Calculations on polar orthorhombic (Pca21) Hf0.5Zr0.5O2 with Y on 6.25% of the cation sites and compensating vacancies on 1.56% of the O sites ((001) film at +2% biaxial strain, one quasi-random Hf15Zr15Y2O63 cell, lowest unconstrained path found for polarization reversal in 32 formula units) with HSE06 on r²SCAN+rVV10 geometries (remark: not checked against measurements; the path passes a structure below both polar states; may be too low; its saddle is one of uniform reversal) yield a polarisation switching barrier of 5.5 meV per formula unit.
With harmonic transition-state theory on rev-vdW-DF2, we obtain for the surface step [AlH(Me-amd)]_ads → [AlH]_ads + [Me-amd]_ads on the Ru(0001) facet (Me-amd: N,N'-dimethylacetamidinate) (remark: this method missed its lab check on barriers) a decadic logarithm of the forward rate coefficient in s⁻¹ at 200 °C of 4.5, a decadic logarithm of the forward rate coefficient in s⁻¹ at 300 °C of 5.5, a decadic logarithm of the forward rate coefficient in s⁻¹ at 400 °C of 6.2 and a log₁₀(k_−1/s⁻¹), reverse step, per site with θ = 1 for each reacting adsorbate, T = 300 °C of 9.5.
With r²SCAN+rVV10, we obtain for a gain peak (mostly the antisymmetric C-H stretch of CH3 bonded to N) in the infrared difference spectrum (after less before, reacting groups only, field normal to the surface, 20 cm-1 line width) of the step O-H* + SiMe2(NMe2)2 → O-SiMe(NMe2)2* + CH4 on amorphous SiO2 with 4.1 OH per nm² (1.5 nm² cell) (remark: such values missed their lab check in r2SCAN+rVV10; one small patch, and a learned potential made the glass; the product may have lower forms) an ω_harm of 3109 1/cm.
With rev-vdW-DF2//r²SCAN+rVV10, we obtain for SiH(NMe2)3 adsorbed on bare rutile SnO2(110) (coverage 0.78 per nm², intact) (remark: not checked against measurements; depends on the slab's thickness; at best metastable, as a reacted form is lower in r2SCAN+rVV10) an adsorption energy E_ads (negative = exothermic) of -1.99 eV.